Crystal	Space group	Theory	Result
LaNi2Sb2	C2/m	DFT (r2SCAN)	D(E_F) 0.45 per eV per atom
ScNiRh₄In₂	P4/mmm	DFT (r2SCAN)	scandium 3d occupation number per atom 1.8; centroid of the occupied Sc 3d PDOS (E_F = 0) -2.66 eV; nickel 3d occupation number per atom 8.6; centroid of the occupied Ni 3d PDOS (E_F = 0) -2.22 eV; rhodium 4d occupation number per atom 8.4; centroid of the occupied Rh 4d PDOS (E_F = 0) -2.46 eV
MnRuIr₂	P4/mmm	DFT (r2SCAN)	largest spin magnetic moment in an atom-centered sphere 3.28 Bohr magnetons
BaCaGe₄	Immm	DFT (r2SCAN)	reflectance at 450 nm 46 %; reflectance at 550 nm 39 %; reflectance at 633 nm 37 %; reflectance at 650 nm 37 %